Simulation summary

crystal & case & theory & remark & result \\
\hline
reaction MoCpN* + H* → MoN* + CpH* on Mo/N-terminated β-Mo2N(001) & - & harmonic transition-state theory on rev-vdW-DF2 & this method missed its lab check on barriers; only an estimate, as no saddle converged & log10 of the forward rate constant in s⁻¹ at 200 °C, per site at unit coverages -17.7; log10 of the forward rate constant in s⁻¹ at 300 °C, per site at unit coverages -12.5; log10 of the forward rate constant in s⁻¹ at 400 °C, per site at unit coverages -8.9; log10 of the reverse rate constant in s⁻¹ at 300 °C, per site at unit coverages -5.8 \\
H transfer from adsorbed HCOOH to adsorbed acac, giving Hacac* + HCOO*, on Cu(111) & Hacac: acetylacetone (enol), acac: acetylacetonate & harmonic transition-state theory on r²SCAN+rVV10//rev-vdW-DF2 & the same calculation in rev-vdW-DF2 missed its lab check on barriers; no saddle, as the path falls straight to the products & log10 of the forward rate constant in s⁻¹ at 200 °C, per site at unit coverages 12.6; log10 of the forward rate constant in s⁻¹ at 300 °C, per site at unit coverages 12.2; log10 of the forward rate constant in s⁻¹ at 400 °C, per site at unit coverages 11.9; log10 of the reverse rate constant in s⁻¹ at 300 °C, per site at unit coverages 9.3 \\
the reaction CHCHCCH* + O* → CHCCHC* + OH* on Ir(100) & - & harmonic transition-state theory on optB88-vdW//rev-vdW-DF2 & the same calculation in rev-vdW-DF2 missed its lab check on barriers & log10 of the forward rate constant in s⁻¹ at 200 °C, per site at unit coverages 2.5; log10 of the forward rate constant in s⁻¹ at 300 °C, per site at unit coverages 4.3; log10 of the forward rate constant in s⁻¹ at 400 °C, per site at unit coverages 5.6; log10 of the reverse rate constant in s⁻¹ at 300 °C, per site at unit coverages 6.0 \\
Al(CH3O)(CH3)2(ads) → Al(CH3O)(CH3)(ads) + CH3(ads) on Al-terminated ZrAl3-type ZrAl3(110) & - & harmonic transition-state theory on r²SCAN+rVV10//rev-vdW-DF2 & the same calculation in rev-vdW-DF2 missed its lab check on barriers; no saddle, as the path falls straight to the products & base-10 logarithm of the forward reaction rate constant in s⁻¹ at 200 °C 13.0; base-10 logarithm of the forward reaction rate constant in s⁻¹ at 300 °C 13.1; base-10 logarithm of the forward reaction rate constant in s⁻¹ at 400 °C 13.1; log10 of the reverse rate constant in s⁻¹ at 300 °C, per site at unit coverages 11.8; log10 of the reactive sticking probability at 300 °C 0.0 \\
the reaction Ta(CH3)3(NH2)Cl2* → Ta(CH3)3(NH)Cl2* + H* on N-terminated ε-TaN(10-11) & - & harmonic transition-state theory on rev-vdW-DF2 & this method missed its lab check on barriers; a bond is so stretched that an adsorbate may be little more than its pieces; a pose with a barely broken bond is lower & base-10 logarithm of the forward reaction rate constant in s⁻¹ at 200 °C -6.8; base-10 logarithm of the forward reaction rate constant in s⁻¹ at 300 °C -3.2; base-10 logarithm of the forward reaction rate constant in s⁻¹ at 400 °C -0.7 \\
elementary step SiH2I2* → SiHI2* + H* on δ-phase Ni2Si(100) in the b < a < c axis setting (Ni termination) with I pre-adsorbed at 5.7 per nm² & 1.05 nm² cell & harmonic transition-state theory on optB88-vdW//rev-vdW-DF2 & the same calculation in rev-vdW-DF2 missed its lab check on clean surfaces' barriers; an adsorbed state may be short-lived & base-10 logarithm of the forward reaction rate constant in s⁻¹ at 200 °C 10.6; base-10 logarithm of the forward reaction rate constant in s⁻¹ at 300 °C 11.0; base-10 logarithm of the forward reaction rate constant in s⁻¹ at 400 °C 11.4 \\
reaction CH3* → CH2* + H* on Si-terminated PtSi(011) (axes b < a < c) precovered with 3.8 CH3 per nm² & 1.58 nm² cell & harmonic transition-state theory on r²SCAN+rVV10//rev-vdW-DF2 & the same calculation in rev-vdW-DF2 missed its lab check on clean surfaces' barriers & base-10 logarithm of the forward reaction rate constant in s⁻¹ at 200 °C -6.9; base-10 logarithm of the forward reaction rate constant in s⁻¹ at 300 °C -3.5; base-10 logarithm of the forward reaction rate constant in s⁻¹ at 400 °C -1.2; log10 of the reverse rate constant in s⁻¹ at 300 °C, per site at unit coverages 2.4 \\
reaction Si3H8* → SiH3SiH2* + SiH3* on Ru/Si-terminated CsCl-type RuSi(110) precovered with 2.1 tmm per nm² & 0.97 nm² cell, tmm: trimethylenemethane & harmonic transition-state theory on optB88-vdW//rev-vdW-DF2 & the same calculation in rev-vdW-DF2 missed its lab check on clean surfaces' barriers; an adsorbate has partly split; it may split as it lands; the barrier may be far too high, as the path may not begin at the reactant's lowest pose; the layer rearranges into a higher form than its reference, and a lower one may exist & base-10 logarithm of the forward reaction rate constant in s⁻¹ at 200 °C -4.7; base-10 logarithm of the forward reaction rate constant in s⁻¹ at 300 °C -1.4; base-10 logarithm of the forward reaction rate constant in s⁻¹ at 400 °C 0.9 \\
reaction Si3H8* → SiH3SiH2* + SiH3* on Ni/Si-terminated NiSi(111) precovered with 1.9 (EtCp) per nm² & 1.54 nm² cell & harmonic transition-state theory on optB88-vdW//rev-vdW-DF2 & the same calculation in rev-vdW-DF2 missed its lab check on clean surfaces' barriers; the barrier may be too high, as the path starts above the reactants' lowest state; the saddle has no imaginary mode on a rigid slab; an earlier saddle may be higher & base-10 logarithm of the forward reaction rate constant in s⁻¹ at 200 °C 4.7; base-10 logarithm of the forward reaction rate constant in s⁻¹ at 300 °C 6.0; base-10 logarithm of the forward reaction rate constant in s⁻¹ at 400 °C 6.9; log10 of the reverse rate constant in s⁻¹ at 300 °C, per site at unit coverages -7.7; log10 of the reactive sticking coefficient at 300 °C, neglecting site blocking by the layer -6.0 \\
step in which adsorbed Hf(NH2)Br3 and adsorbed H react to give adsorbed Hf(NH2)Br2 and adsorbed HBr on Hf/N-terminated HfN(100) & - & harmonic transition-state theory on r²SCAN+rVV10//rev-vdW-DF2 & the same calculation in rev-vdW-DF2 missed its lab check on barriers; a lower path, on which other bonds change too, may exist; freeing the products takes more than this barrier; a reactant or product has no intact minimum & log10 of the forward rate constant in s⁻¹ at 200 °C, per site at unit coverages -24.6; log10 of the forward rate constant in s⁻¹ at 300 °C, per site at unit coverages -17.9; log10 of the forward rate constant in s⁻¹ at 400 °C, per site at unit coverages -13.2 \\
dissociation of adsorbed CHCCHCHO into adsorbed CHCHCCH and O on Rh(100) & - & harmonic transition-state theory on rev-vdW-DF2 & this method missed its lab check on barriers & base-10 logarithm of the forward reaction rate constant in s⁻¹ at 200 °C 1.9; base-10 logarithm of the forward reaction rate constant in s⁻¹ at 300 °C 3.9; base-10 logarithm of the forward reaction rate constant in s⁻¹ at 400 °C 5.3; log10 of the reverse rate constant in s⁻¹ at 300 °C, per site at unit coverages 2.0 \\
the reaction SiBr3* → SiBr2* + Br* on Sc/Si-terminated ScSi(010) (axes c < a < b) & - & harmonic transition-state theory on RPBE//rev-vdW-DF2 & further bonds break past the saddle & base-10 logarithm of the forward reaction rate constant in s⁻¹ at 200 °C 12.1; base-10 logarithm of the forward reaction rate constant in s⁻¹ at 300 °C 12.1; base-10 logarithm of the forward reaction rate constant in s⁻¹ at 400 °C 12.2; log10 of the reverse rate constant in s⁻¹ at 300 °C, per site at unit coverages 0.5 \\
the reaction SiH3CH3* → CH3* + SiH3* on Si-terminated MnP-type RhSi(011) (axes b < a < c) precovered with 4.4 PF3 per nm² & 1.58 nm² cell & harmonic transition-state theory on optB88-vdW//rev-vdW-DF2 & the same calculation in rev-vdW-DF2 missed its lab check on clean surfaces' barriers; only an estimate, as no saddle converged & base-10 logarithm of the forward reaction rate constant in s⁻¹ at 200 °C -13.3; base-10 logarithm of the forward reaction rate constant in s⁻¹ at 300 °C -8.9; base-10 logarithm of the forward reaction rate constant in s⁻¹ at 400 °C -5.8; log10 of the reverse rate constant in s⁻¹ at 300 °C, per site at unit coverages -7.8; log10 of the reactive sticking coefficient at 300 °C, neglecting site blocking by the layer -20.6 \\
reaction Al(CH3CH(CH2)CH3)(dmap)* → Al(dmap)* + CH3CH(CH2)CH3* on Al-terminated Ni2Al3(10-11) & dmap: 1-dimethylamino-2-propoxide & harmonic transition-state theory on r²SCAN+rVV10//rev-vdW-DF2 & the same calculation in rev-vdW-DF2 missed its lab check on barriers & base-10 logarithm of the forward reaction rate constant in s⁻¹ at 200 °C 2.0; base-10 logarithm of the forward reaction rate constant in s⁻¹ at 300 °C 3.9; base-10 logarithm of the forward reaction rate constant in s⁻¹ at 400 °C 5.2; log10 of the reverse rate constant in s⁻¹ at 300 °C, per site at unit coverages 3.0 \\
reaction HCl* → Cl* + H* on Si-terminated TaSi2(10-12) precovered with 5.9 Si per nm² & 1.53 nm² cell & harmonic transition-state theory on optB88-vdW//rev-vdW-DF2 & the same calculation in rev-vdW-DF2 missed its lab check on clean surfaces' barriers; the search may have missed a lower arrangement of the layer & base-10 logarithm of the forward reaction rate constant in s⁻¹ at 200 °C 10.7; base-10 logarithm of the forward reaction rate constant in s⁻¹ at 300 °C 10.8; base-10 logarithm of the forward reaction rate constant in s⁻¹ at 400 °C 10.9; log10 of the reverse rate constant in s⁻¹ at 300 °C, per site at unit coverages 2.0; log10 of the reactive sticking probability at 300 °C -0.6 \\
CH3CH(CH3)O elimination from surface-bound Ti(CH3CH(CH3)O)4, giving adsorbed Ti(CH3CH(CH3)O)3 and adsorbed CH3CH(CH3)O, on Si/Ti-terminated Ti5Si3(0001) & - & harmonic transition-state theory on rev-vdW-DF2 & this method missed its lab check on barriers; the program warned about an electronic state & base-10 logarithm of the forward reaction rate constant in s⁻¹ at 200 °C 9.2; base-10 logarithm of the forward reaction rate constant in s⁻¹ at 300 °C 9.9; base-10 logarithm of the forward reaction rate constant in s⁻¹ at 400 °C 10.3; log10 of the reverse rate constant in s⁻¹ at 300 °C, per site at unit coverages -5.9; log10 of the reactive sticking probability at 300 °C 0.0 \\
HCOOH* → HCO* + OH* on the Mo(321) surface with 1.2 PhEt nm⁻² preadsorbed & 1.67 nm² cell, PhEt: ethylbenzene & harmonic transition-state theory on rev-vdW-DF2 & this method missed its lab check on clean surfaces' barriers & base-10 logarithm of the forward reaction rate constant in s⁻¹ at 200 °C 10.6; base-10 logarithm of the forward reaction rate constant in s⁻¹ at 300 °C 11.0; base-10 logarithm of the forward reaction rate constant in s⁻¹ at 400 °C 11.3; log10 of the reverse rate constant in s⁻¹ at 300 °C, per site at unit coverages -4.8 \\
the reaction SiBr3N(CH3)2* → N(CH3)2* + SiBr3* on Si-terminated HfSi(210) (axes b < c < a) & - & harmonic transition-state theory on RPBE//rev-vdW-DF2 & the path may rise further; a lower path, on which other bonds change too, may exist; only an estimate, as no saddle converged; the reactant is unbound in this method, so this means little & base-10 logarithm of the forward reaction rate constant in s⁻¹ at 200 °C 2.6; base-10 logarithm of the forward reaction rate constant in s⁻¹ at 300 °C 4.1; base-10 logarithm of the forward reaction rate constant in s⁻¹ at 400 °C 5.1 \\
surface reaction COH_ads → OH_ads + C_ads at the Al/Ru-terminated (110) surface of RuAl & - & harmonic transition-state theory on RPBE//rev-vdW-DF2 & - & base-10 logarithm of the forward reaction rate constant in s⁻¹ at 200 °C 2.5; base-10 logarithm of the forward reaction rate constant in s⁻¹ at 300 °C 4.3; base-10 logarithm of the forward reaction rate constant in s⁻¹ at 400 °C 5.5; log10 of the reverse rate constant in s⁻¹ at 300 °C, per site at unit coverages 1.9 \\
cleavage of CH3CH* into CH3C* and H* on the Al/Cu-terminated (101) surface of θ-phase CuAl2 & - & harmonic transition-state theory on rev-vdW-DF2 & this method missed its lab check on barriers & base-10 logarithm of the forward reaction rate constant in s⁻¹ at 200 °C 1.6; base-10 logarithm of the forward reaction rate constant in s⁻¹ at 300 °C 3.6; base-10 logarithm of the forward reaction rate constant in s⁻¹ at 400 °C 5.0; log10 of the reverse rate constant in s⁻¹ at 300 °C, per site at unit coverages 6.7 \\
the reaction Si(CH3)2(OCH(CH2N(CH3)2)(CH3))* → dmap* + Si(CH3)2* on Ni(111) & dmap: 1-dimethylamino-2-propoxide & harmonic transition-state theory on rev-vdW-DF2 & this method missed its lab check on barriers & base-10 logarithm of the forward reaction rate constant in s⁻¹ at 200 °C 5.3; base-10 logarithm of the forward reaction rate constant in s⁻¹ at 300 °C 6.7; base-10 logarithm of the forward reaction rate constant in s⁻¹ at 400 °C 7.7; log10 of the reverse rate constant in s⁻¹ at 300 °C, per site at unit coverages 6.7 \\
the reaction CCHCHC* → CHCHC* + C* on Ru(0001) precovered with 9.8 O per nm² & 1.02 nm² cell & harmonic transition-state theory on RPBE//rev-vdW-DF2 & the barrier may be too high, as the path starts above the reactants' lowest state & base-10 logarithm of the forward reaction rate constant in s⁻¹ at 200 °C -14.4; base-10 logarithm of the forward reaction rate constant in s⁻¹ at 300 °C -9.7; base-10 logarithm of the forward reaction rate constant in s⁻¹ at 400 °C -6.3; log10 of the reverse rate constant in s⁻¹ at 300 °C, per site at unit coverages 4.1 \\
the reaction Al(iPr-amd)Cl2* → Al(iPr-amd)Cl* + Cl* on Al/Cu-terminated η2-CuAl(001) (axes b < c < a) & iPr-amd: N,N'-diisopropylacetamidinate & harmonic transition-state theory on rev-vdW-DF2 & this method missed its lab check on barriers & base-10 logarithm of the forward reaction rate constant in s⁻¹ at 200 °C 12.3; base-10 logarithm of the forward reaction rate constant in s⁻¹ at 300 °C 12.4; base-10 logarithm of the forward reaction rate constant in s⁻¹ at 400 °C 12.4; log10 of the reverse rate constant in s⁻¹ at 300 °C, per site at unit coverages 8.9; log10 of the reactive sticking probability at 300 °C 0.0 \\
the reaction Ni(iPr-dad)2* → Ni(iPr-dad)* + iPr-dad* on Al/Ni-terminated NiAl(110) precovered with 12.2 Al per nm² & 1.64 nm² cell, iPr-dad: 1,4-diisopropyl-1,4-diazabutadiene & harmonic transition-state theory on rev-vdW-DF2 & this method missed its lab check on clean surfaces' barriers; the barrier may be too high, as the path starts above the reactants' lowest state; no saddle was found on the path; may be too fast, as any rise to the separated fragments isn't counted & base-10 logarithm of the forward reaction rate constant in s⁻¹ at 200 °C -3.6; base-10 logarithm of the forward reaction rate constant in s⁻¹ at 300 °C -0.5; base-10 logarithm of the forward reaction rate constant in s⁻¹ at 400 °C 1.6; log10 of the reactive sticking probability at 300 °C -9.0 \\
elementary step *CH2CHCCH → *CHCHCCH + *H on tetragonal-phase MoSi2(110) with mixed Mo/Si termination & - & harmonic transition-state theory on r²SCAN+rVV10//rev-vdW-DF2 & the same calculation in rev-vdW-DF2 missed its lab check on barriers & base-10 logarithm of the forward reaction rate constant in s⁻¹ at 200 °C 7.7; base-10 logarithm of the forward reaction rate constant in s⁻¹ at 300 °C 8.7; base-10 logarithm of the forward reaction rate constant in s⁻¹ at 400 °C 9.5; log10 of the reverse rate constant in s⁻¹ at 300 °C, per site at unit coverages 8.3; log10 of the reactive sticking probability at 300 °C 0.0 \\
the reaction AlH(CH3)2* → AlH(CH3)* + CH3* on Al/Rh-terminated RhAl(110) precovered with 3.0 PF3 per nm² & 1.01 nm² cell & harmonic transition-state theory on RPBE//rev-vdW-DF2 & the layer rearranges into a higher form than its reference, and a lower one may exist & base-10 logarithm of the forward reaction rate constant in s⁻¹ at 200 °C 7.7; base-10 logarithm of the forward reaction rate constant in s⁻¹ at 300 °C 8.5; base-10 logarithm of the forward reaction rate constant in s⁻¹ at 400 °C 9.2; log10 of the reactive sticking coefficient at 300 °C, neglecting site blocking by the layer -0.9 \\
reaction Ti(CH3)2Cp2* → Ti(CH3)2(Cp)* + (Cp)* on Si-terminated C54-TiSi2(111) precovered with 8.8 Cl per nm² & 1.82 nm² cell & harmonic transition-state theory on r²SCAN+rVV10//rev-vdW-DF2 & the same calculation in rev-vdW-DF2 missed its lab check on clean surfaces' barriers; the surface itself rearranges; the layer rearranges into a lower form than its reference; the barrier may be far too high, as the path may not begin at the reactant's lowest pose; counts from the reactant's rearranged layer; the top may be too high, as its layer is in a higher form than the reactant's; may include a further rebuilding of the surface; a lower path may have been missed; only an estimate, as no saddle converged; may be too fast, as any rise to the separated fragments isn't counted & base-10 logarithm of the forward reaction rate constant in s⁻¹ at 200 °C -10.0; base-10 logarithm of the forward reaction rate constant in s⁻¹ at 300 °C -6.0; base-10 logarithm of the forward reaction rate constant in s⁻¹ at 400 °C -3.1 \\
reaction Si3H8* + Cl* → SiH3SiH2SiH2* + HCl* on Si-terminated CoSi2(111) precovered with 9.0 Cl per nm² & 1.12 nm² cell & harmonic transition-state theory on RPBE//rev-vdW-DF2 & the surface itself rearranges; the layer rearranges into a higher form than its reference, and a lower one may exist; the barrier may be too high, as the path starts above the reactants' lowest state; may include a further rebuilding of the surface; a lower path may have been missed; only an estimate, as no saddle converged & log10 of the forward rate constant in s⁻¹ at 200 °C, per site at unit coverages -37.8; log10 of the forward rate constant in s⁻¹ at 300 °C, per site at unit coverages -29.2; log10 of the forward rate constant in s⁻¹ at 400 °C, per site at unit coverages -23.2; log10 of the reverse rate constant in s⁻¹ at 300 °C, per site at unit coverages -18.0 \\
the reaction NH2* → NH* + H* on Si-terminated Mo5Si3(110) & - & harmonic transition-state theory on RPBE//rev-vdW-DF2 & - & base-10 logarithm of the forward reaction rate constant in s⁻¹ at 200 °C -1.0; base-10 logarithm of the forward reaction rate constant in s⁻¹ at 300 °C 1.5; base-10 logarithm of the forward reaction rate constant in s⁻¹ at 400 °C 3.2; log10 of the reverse rate constant in s⁻¹ at 300 °C, per site at unit coverages -0.1 \\
elementary step SiFN(CH3)2* → SiN(CH3)2* + F* on the Si-terminated ZrSi2(021) surface, axes c < a < b & - & harmonic transition-state theory on r²SCAN+rVV10//rev-vdW-DF2 & the same calculation in rev-vdW-DF2 missed its lab check on barriers; the barrier may be too low, as DFT didn't follow the whole path & base-10 logarithm of the forward reaction rate constant in s⁻¹ at 200 °C 6.4; base-10 logarithm of the forward reaction rate constant in s⁻¹ at 300 °C 7.6; base-10 logarithm of the forward reaction rate constant in s⁻¹ at 400 °C 8.5; log10 of the reverse rate constant in s⁻¹ at 300 °C, per site at unit coverages 3.9 \\
CCHCHCHC* → CCHCHCC* + H* on Al-precovered Al/Ir-terminated IrAl(110) (15.6 Al/nm²) & 1.02 nm² cell & harmonic transition-state theory on rev-vdW-DF2 & this method missed its lab check on clean surfaces' barriers; the surface itself rearranges & base-10 logarithm of the forward reaction rate constant in s⁻¹ at 200 °C -6.0; base-10 logarithm of the forward reaction rate constant in s⁻¹ at 300 °C -2.7; base-10 logarithm of the forward reaction rate constant in s⁻¹ at 400 °C -0.3; log10 of the reverse rate constant in s⁻¹ at 300 °C, per site at unit coverages 2.8 \\
the reaction SiHCl3* → SiHCl2* + Cl* on Co/Si-terminated CoSi(100) precovered with 0.6 iPr-dad per nm² & 1.56 nm² cell, iPr-dad: 1,4-diisopropyl-1,4-diazabutadiene & harmonic transition-state theory on r²SCAN+rVV10//rev-vdW-DF2 & the same calculation in rev-vdW-DF2 missed its lab check on clean surfaces' barriers; the energy of spin polarization is rev-vdW-DF2's; the slab's lower magnetic state isn't used & base-10 logarithm of the forward reaction rate constant in s⁻¹ at 200 °C 7.6; base-10 logarithm of the forward reaction rate constant in s⁻¹ at 300 °C 8.5; base-10 logarithm of the forward reaction rate constant in s⁻¹ at 400 °C 9.2; log10 of the reverse rate constant in s⁻¹ at 300 °C, per site at unit coverages 4.2; log10 of the reactive sticking coefficient at 300 °C, neglecting site blocking by the layer 0.0 \\